Simulation summary

| formula | space group | system | functional | remark | energy of formation [eV] |
|---|---|---|---|---|---|
| ordered Ba0.5Ca0.5N2 | C2 | neutral Ca vacancy, 24-atom supercell, referenced to the pure elements | PBEsol | - | 3.00 |
| Mg4AuSn | R-3m | neutral O interstitial defect, 24-atom supercell, referenced to the pure elements | rMS-RPBEl | doubtful: it includes the strain energy of another functional's geometry | -2.38 |
| K2H6SnO6 | R-3 | neutral Sn vacancy, 60-atom supercell, referenced to the pure elements | PBEsol | - | 8.06 |
| Al4PAs2Sb | Amm2 | neutral Al on the As site, 32-atom supercell, referenced to the pure elements | PET-OMat-S (machine-learned potential) | - | 2.93 |
| LaRh6In5 | Cmmm | neutral Rh vacancy (14-fold site), 36-atom cell, from the pure elements | PET-OMAD-S (machine-learned potential) | - | 0.71 |
| Zr2TiNb3N6 | P3m1 | neutral N vacancy (site 5 of 6), 48-atom supercell, referenced to the pure elements | HSE06 | doubtful: it includes the strain energy of another functional's geometry | 2.76 |
| HfTi2SnS8 | P2/m | neutral native Hf interstitial, 24-atom supercell, referenced to the pure elements | GAM | doubtful: it includes the strain energy of another functional's geometry | -1.78 |
| TiV2MoN4 | P3m1 | neutral Ti on the vanadium site (site 2 of 2), 32-atom supercell, referenced to the pure elements | HSE06 | doubtful: it includes the strain energy of another functional's geometry | -0.92 |
| Sc4CNSe2 | P2/m | neutral C vacancy, 32-atom supercell, referenced to the pure elements | PBEsol | - | 1.91 |
| Hg2Zn2OF6 | Fd-3m | neutral Hg on the Zn site, 44-atom supercell, referenced to the pure elements | PBEsol+D3 | doubtful: it includes the strain energy of another functional's geometry | 3.12 |
| Mg4PdAg2 | R-3m | neutral Mg vacancy (7-fold site), 28-atom supercell, referenced to the pure elements | r2SCAN | - | 1.74 |
| Mg3Y2Co2 | Cmmm | neutral Y-on-Co antisite, 35-atom cell, from the pure elements | PBEsol | doubtful: the cells may be in different spin or electronic states, so their differences needn't come from the stated change | 1.86 |
| Pt3TeSSe4 | P3m1 | neutral S vacancy, 36-atom supercell, referenced to the pure elements | rev-vdW-DF2 | doubtful: it includes the strain energy of another functional's geometry | 1.67 |
| Zr2PtGa2 | P4/mbm | neutral Zr on the Ga site, 30-atom supercell, referenced to the pure elements | HSE06 | doubtful: it includes the strain energy of another functional's geometry | 3.02 |
| Y5Rh2Pd | Fmmm | neutral N interstitial defect, 32-atom supercell, referenced to the pure elements | HSE06 | doubtful: it includes the strain energy of another functional's geometry | -2.72 |
| ordered Sn0.4Ge0.2Si0.4 | P1 | neutral Ge vacancy (next to 1 Si and 3 Sn), 30-atom supercell, referenced to the pure elements | r2SCAN | doubtful | 2.30 |
| La2Pt3Sn | P63/mmc | neutral Pt-on-Sn antisite, 36-atom cell, from the pure elements | PET-MAD-S 1.6 (machine-learned potential) | - | 0.00 |
| RbKAgP | P21/m | neutral K on the Rb site, 32-atom supercell, referenced to the pure elements | AM05 | doubtful: it includes the strain energy of another functional's geometry | 0.01 |
| CuZn2GaSe4 | R3m | neutral Cu vacancy, 32-atom supercell, referenced to the pure elements | r2SCAN | - | 0.56 |
| Al6As5Sb | Pmm2 | neutral Al-on-Sb antisite, 72-atom cell, from the pure elements | TM | doubtful: it includes the strain energy of another functional's geometry | 2.59 |
| KRbU2O6 | Fm-3m | neutral Rb vacancy, 40-atom cell, from the pure elements | SCAN+rVV10 | doubtful: it includes the strain energy of another functional's geometry | 3.07 |
| ZrCu6Ga6 | C2/m | neutral Cu vacancy (site 1 of 2), 26-atom supercell, referenced to the pure elements | HSE06 | doubtful: it includes the strain energy of another functional's geometry | 0.85 |
| In6PAs5 | R3 | neutral As on the P site, 48-atom supercell, referenced to the pure elements | r2SCAN+D4 | doubtful: it includes the strain energy of another functional's geometry | -0.05 |
| Y4BiAs2Se | P2/m | neutral Se on the As site (site 2 of 2), 32-atom supercell, referenced to the pure elements | r2SCAN+SOC | doubtful: it includes the strain energy of another functional's geometry | -0.29 |